DFT results

GGA-PBEsol run on GaAlAsBi (No. 156) finished: elastic constant C44 = 22.17 GPa, Poisson's ratio (Hill average) = 0.284, longitudinal speed of sound in a polycrystal = 3.916 km/s, transverse speed of sound in a polycrystal = 2.152 km/s, elastic Debye temperature = 238.1 K
B1WC run on 3R beta-CuCNS finished: theoretical band gap = 3.43 eV; vs experiment: optical gap 3.6 eV (β, p-type, absorption edge at 345 nm, diffuse reflectance)
r2SCAN+SOC run on La6AsP3Se2 (No. 5) finished: volume = 28.4 Å³/atom
HSE run on ordered In0.75Ga0.25Te (No. 63) finished: theoretical band gap = 0.44 eV
GGA-PBEsol run on Cd2ScBiO6 (No. 146) finished: mean electron mass = 0.25 m_e
WC run on ZnSe (No. 136) finished: theoretical band gap = 1.34 eV; vs experiment: ZnSe (F-43m): band gap 2.6 eV (300 K)
r²SCAN run on ordered Ga0.25Al0.75P0.75As0.25 (No. 25) finished: lattice constant a = 3.906 Å, lattice constant b = 3.906 Å, lattice constant c = 11.04 Å, density = 3.142 g/cm³, mean distance to the nearest neighbour = 2.384 Å
PET-MAD-S 1.6 (machine-learned potential) run on Sn2GeSi5 (P-42m) finished: energy of formation = 0.12 eV/atom
GW (G₀W₀@HSE06) run on AgCu2PS4 (No. 31), +2.4% uniaxial deformation along [010], cell otherwise fixed finished: theoretical band gap = 2.41 eV
vdW-DF-cx run on SnGe2C (No. 160), at 6 GPa finished: theoretical band gap = 0.00 eV
r²SCAN run on ordered Ba0.5Sr0.5WO4 (No. 82) finished: density = 6.327 g/cm³, mean distance to the nearest neighbour = 1.931 Å, lattice constant a = 5.545 Å, lattice constant c = 12.30 Å, mean distance from Ba to its 8 nearest neighbours = 2.724 Å, mean distance from Sr to its 8 nearest neighbours = 2.648 Å
GGA-PBEsol run on Zn2TiSnO6 (R3) finished: theoretical band gap = 2.55 eV
r²SCAN run on ZrRuRhGa (No. 216) (remark: doubtful) finished: electron-phonon coupling constant λ = 0.035, electrons' mean free path at 300 K = 67.44 nm
GGA-PBEsol run on ZrIrCoAl (F-43m), +1.2% biaxial strain in the (001) plane (remark: without LO-TO splitting) finished: top optical phonon = 296 cm-1
PET-OMat-S (machine-learned potential) run on Ba2AuSb (No. 123) finished: lowest optical phonon at the zone centre (negative if imaginary) = 12.52 cm⁻¹
r²SCAN run on Co4Rh (I4/m), +2% biaxial strain in the (001) plane, other dimensions held (remark: without LO-TO splitting) finished: top optical phonon = 224 cm-1